C15 TiCo2 by r²SCAN+rVV10 -> N(E) within ~0.4 eV of EF 1.311 states/eV per atom
MgYNi2Ga2 (space group P-3m1), (11-20) slab, thickness t = 8.3 Å by MS-B86bl -> workfunction 4.04 eV
HfTiTe4 (space group Imma), Nb substituting for Hf, 1 in 4 by HSE06 hybrid DFT -> ΔE_sub 1.87 eV
In3AsSSe2 (space group Pmn21), (100) slab, thickness t = 4.1 Å by HSE06 hybrid DFT -> calculated min. direct gap 2.837 eV
K2PdF4 (space group P4/mmm), neutral V_Pd center, supercell of 28 atoms by HSE06 hybrid DFT (remark: doubtful) -> calculated largest gap near EF 2.335 eV
Be4Sn4P6BiSb (space group P1) by MGGAC -> harmonic average of the effective mass of holes over crystal directions 0.221 m_e
Nb2Mo8CuPtAl4 (space group Cm) by PET-OMAD-S (machine-learned potential) -> heat of formation -0.14 eV atom⁻¹
CrAs2 (space group Pnn2), Se_As center, 1 of 24 replaced by HSE06 hybrid DFT (remark: doubtful) -> total spin moment ms of the cell 0.250 μ_B, maximum site-projected spin moment 3.061 μ_B
Zr2TaSe6 (space group R-3) by PET-OMat-S (machine-learned potential) (remark: doubtful: it includes the strain energy of another functional's geometry) -> heat of formation -1.15 eV atom⁻¹
Ba2LaZrO6 (space group C2/m), neutral O vacancy (4-fold site), 30-atom cell by r2SCAN meta-GGA -> mean outward displacement of first-shell atoms from the defect site 0.045 Å, maximum host-atom displacement 1.060 Å
Sr2Ag (space group I4/mcm), (101) surface, 10.5 Å film by DFT (PBEsol) -> N(E) within ~0.2 eV of EF 0.863 states/eV per atom
BiTeS (space group C2/m), (110) surface, 4.1 Å film by DFT-LDA (remark: doubtful) -> workfunction 4.39 eV
CaMnF6 (space group Fm-3m), Ga_Mn center, 1 of 4 replaced by PBEsol+U -> calculated largest gap near EF 3.062 eV, calculated gap between the highest occupied and lowest unoccupied levels 0.000 eV
Pd2Ge (space group P31m), As_Ge center (site 2 of 2), 1 of 9 replaced by r2SCAN meta-GGA -> a-axis lattice constant 6.670 Å, c 3.524 Å, average distance from the dopant site to its 9 nearest neighbors 2.652 Å, relative change in volume per atom 0.342 %
TiV2 (space group I4/mmm), (110) slab, thickness t = 6.4 Å by r²SCAN+D3(BJ)-ATM -> workfunction 4.75 eV
KC2N5H4O6 (space group P1), atomically thin sheet, 2L by HSE06+D3 -> calculated min. direct gap 3.115 eV